formula, space group, functional, theoretical band gap of the insulating spin channel [eV]
tetragonal Cr1 O6 Rh1 Ta1, P4₂nm, r²SCAN+U, 1.61